We ran r²SCAN on Ag3Cr2O8 (space group Cmce) and found that its nearest neighbours (Cr–O) is 1.64 Å and its nearest neighbours (Ag–O) is 2.17 Å.

We ran r²SCAN on Sc3CoIn2 (space group P4/mmm) and found that its nearest neighbours (Sc–Co) is 2.76 Å and its nearest neighbours (Sc–In) is 3.10 Å.

When Ca3EuSb2O (space group I4mm) is calculated with r2SCAN+rVV10, the nearest neighbours (Ca–O) is 2.35 Å, the nearest neighbours (Eu–O) is 2.88 Å, the nearest neighbours (Eu–Sb) is 3.21 Å and the nearest neighbours (Ca–Sb) is 3.24 Å.

We ran r2SCAN+rVV10 on C13H16N2O6 (space group P-1) and found that its nearest neighbours (C–H) is 1.09 Å, its nearest neighbours (C–O) is 1.21 Å, its nearest neighbours (C–N) is 1.28 Å and its nearest neighbours (O–N) is 1.37 Å.